First-principles data

We ran hybrid DFT (HSE06) on FePt8 (I4/mmm) and found that its calculated bandgap is 0.00 eV.
We ran DFT (r2SCAN) on Ni$_{\mathrm{Se}}$[0] in a sheet of Ni$_{5}$SiSe$_{2}$ (32-atom cell) (remark: doubtful) and found that its E$_{vac}$ − E$_{F}$ is 4.38 eV.
When Al$_{3}$ZnSc$_{2}$ (Pmm2, orthorhombic) is calculated with TM (remark: doubtful), the density of electronic states g(E) within roughly 0.4 eV on either side of the Fermi level is 0.521 states/eV per atom.
When Al$_{8}$V$_{4}$Sc (I4/mmm, tetragonal) is calculated with hybrid DFT (HSE06), the density of electronic states g(E) within roughly 0.4 eV on either side of the Fermi level is 0.373 states/eV per atom.
When V$_{\mathrm{Br}}$[0] (site 1 of 2) in WCl$_{2}$Br$_{2}$ (Immm, orthorhombic) (30-atom cell) is calculated with r²SCAN+rVV10 (remark: doubtful), the total spin magnetic moment of the cell is 0.042 μ_B and the largest local magnetic moment (spin contribution) is 0.063 μ_B.
When Sn$_{\mathrm{P}}$ (next to 2 Nb and 4 Ta) in ordered Ta$_{0.5}$Nb$_{0.5}$As$_{0.5}$P$_{0.5}$ (P1, triclinic) (1 in 12) is calculated with DFT (r2SCAN), the unit-cell edge length a is 3.398 angstrom, the b-axis length is 3.421 angstrom, the lattice parameter c is 17.58 angstrom, the average of the 6 shortest interatomic distances from the doping site is 2.709 angstrom and the ΔV$_{atom}$/V$_{atom}$ is 1.334 %.
When ScAuCuGa (F-43m) is calculated with PET-OMAD-S (machine-learned potential), the mean atomic volume is 15.8 A^3/atom.
When Zr$_{\mathrm{Nb}}$ (8-fold site) in CrMo$_{3}$Nb$_{4}$ (P4/mmm, tetragonal) (1 in 16) is calculated with hybrid DFT (HSE06), the ΔE$_{sub}$ is 0.77 eV.
When the (100) surface of HfGaAl (P4/nmm) (7.7 Å film) is calculated with hybrid DFT (HSE06) (remark: doubtful: it includes the strain energy of another functional's geometry), the specific surface energy is 1.72 J m-2.
When the (11-20) surface of ZnZr$_{2}$N (R-3m, rhombohedral) (9.8 Å film) is calculated with r²SCAN+SOC, the density of electronic states g(E) within roughly 0.2 eV on either side of the Fermi level is 0.511 states/eV per atom.
We ran HISS on Si$_{\mathrm{Al}}$ (next to 9 Al and 3 Cu) in Al$_{4}$CuCo (P3m1, trigonal) (1 in 16) and found that its density of electronic states g(E) within roughly 0.4 eV on either side of the Fermi level is 0.301 states/eV per atom, its spin polarisation in the vicinity of the Fermi level is -8.86 %, its total spin magnetic moment of the cell is 7.572 μ_B and its largest local magnetic moment (spin contribution) is 1.900 μ_B.
When the (11-20) surface of PdCo$_{4}$ (R-3m, rhombohedral) (5.1 Å film) is calculated with hybrid DFT (HSE06) (remark: doubtful: the cells may be in different spin or electronic states, so their differences needn't come from the stated change), the density of electronic states g(E) within roughly 0.2 eV on either side of the Fermi level is 0.189 states/eV per atom, the spin polarisation in the vicinity of the Fermi level is 27.90 % and the largest local magnetic moment (spin contribution) is 2.259 μ_B.
We ran HSE12 on the (010) surface of Al$_{3}$BNP$_{3}$ (Cm, monoclinic) (5.2 Å film) and found that its calculated E$_{g}$ (direct) is 1.141 eV.
When Pb$_{\mathrm{Sn}}$ in SnAuAs (P3m1, trigonal) (1 in 9) is calculated with DFT (r2SCAN), the density of electronic states g(E) within roughly 0.4 eV on either side of the Fermi level is 0.479 states/eV per atom.
We ran DFT (r2SCAN) on SnZnO$_{3}$ (Pnc2, orthorhombic) and found that its mean atomic volume is 11.0 A^3/atom.
We ran r²SCAN+SOC on the (100) surface of CuRhZrSi$_{2}$ (I-4m2, tetragonal) (7.5 Å film) and found that its specific surface energy is 2.20 J m-2.
When the (100) surface of PdZn3 (I4/mmm) (7.4 Å film) is calculated with optB88-vdW, the density of electronic states g(E) within roughly 0.2 eV on either side of the Fermi level is 0.291 states/eV per atom.
We ran PBEsol+D3(BJ) on Na$_{\mathrm{Hg}}$ in HgCuAgGeTe$_{4}$ (I-4, tetragonal) (1 in 5) (remark: doubtful: it includes the strain energy of another functional's geometry) and found that its ΔE$_{sub}$ is -0.65 eV.
When Mg4MnNi7 (Cmm2) (close pair) is calculated with HISS (remark: doubtful), the spin polarisation in the vicinity of the Fermi level is -12.73 % and the total spin magnetic moment of the cell is 15.41 μ_B.
We ran DFT-PBEsol on the (010) surface of Ca2In (Pnma) (10.6 Å film) and found that its density of electronic states g(E) within roughly 0.2 eV on either side of the Fermi level is 0.924 states/eV per atom.
We ran BEEF-vdW on Pb substituting for Mg in MgTi4InC2 (P-6m2) (1 in 4) and found that its ΔE$_{sub}$ is -1.06 eV.
When Rb$_{\mathrm{Sr}}$ (6-fold site) in MoSr$_{2}$O$_{5}$ (C2/m, monoclinic) (1 in 8) is calculated with r²SCAN+rVV10, the total spin magnetic moment of the cell is 1 μ_B and the largest local magnetic moment (spin contribution) is 0.481 μ_B.
We ran DFT-PBEsol on Bi$_{2}$MnSc$_{6}$ (P-62m, hexagonal) and found that its density of electronic states g(E) within roughly 0.4 eV on either side of the Fermi level is 0.811 states/eV per atom, its Hill-averaged shear modulus G$_{H}$ is 46.62 GPa, its VRH Young's modulus is 115.5 GPa, its elastic tensor component C$_{11}$ is 132.8 GPa, its elastic tensor component C$_{12}$ is 45.05 GPa and its elastic tensor component C$_{13}$ is 48.07 GPa.
When a neutral Al vacancy (4-fold site) in BaZnAl3 (I4mm) (45-atom cell) is calculated with rev-vdW-DF2, the density of electronic states g(E) within roughly 0.4 eV on either side of the Fermi level is 0.354 states/eV per atom.